Simulation summary

Formula	Space group	System	Method	Remark	Em along [010] (no ZPE) [eV]	Em along [010] (with ZPE) [eV]
SiTi	Pnma, #62	interstitial Ar (Arᵢ) diffusion	r2SCAN meta-GGA	not checked against measurements; the small cell strains the interstitial, raising its energy; the small cell strains the saddle, raising its energy; one hop wasn't confirmed by a DFT saddle, so a barrier may be higher	1.37	1.36